Simulation summary

Q: What does DFT (PBE) give for CrTa2O6 (P42/mnm)?
A: The crystallographic density Dx is 8.15 g cm⁻³, the E_hull (compound itself excluded from the hull) is 47 meV per atom, the cohesive energy per atom is 6.87 eV per atom and the N(EF) is 0.29 per eV per atom.

Task: estimate the r2SCAN+rVV10 result for Mn4Rh5Ge (R-3m).
Answer: magnetic moment per atom 0.0 Bohr magnetons per atom

Q: What does r2SCAN meta-GGA give for Y3Mg3Co4 (Amm2)?
A: The ΔEf is -0.1 eV per atom.

Task: estimate the r2SCAN+rVV10 result for CsAlTi2O6 (C2/c).
Answer: theoretical VBM–CBM gap 3.5 eV

Q: What does r2SCAN+U give for La2MnAlO6 (Pmc21)?
A: The ΔEf is -3.3 eV per atom.

Task: estimate the a learned potential, on a structure that the potential relaxed and DFT didn't result for Cs3Ru4P5 (Im-3m).
Answer: MLIP-relaxed volume (no DFT relaxation) 23.71 A^3/atom, MLIP formation energy (MLIP-relaxed structure, no DFT relaxation) -0.501 eV per atom and ΔE_MLIP vs. competing phases (MLIP-relaxed, not DFT-relaxed) 94 meV per atom

Task: estimate the r2SCAN+rVV10 result for lead bromoiodide (Pnma).
Answer: V/N 34 A^3/atom

Q: What does r2SCAN meta-GGA give for Y4CdSi3O13 (P63)?
A: The V/N is 12 A^3/atom.